DFT results

monoclinic ZrO₂ (#14), nearest-neighbor N_{O}–Hf_{Zr} pair, charge 0, spin 1/2, on the O site with 3 Zr at a mean 2.09 Å, about C1 symmetry, nucleus: Zr with 6 O at 2.07 to 2.28 Å and 1 N at 2.12 Å, 2.12 Å from the atom with the most spin; HSE06 (remark: this charge is never the stable one; the isotropic part lacks core polarization); b(⁹¹Zr) (axial hf coupling, A∥ = a + 2b) -1.87 MHz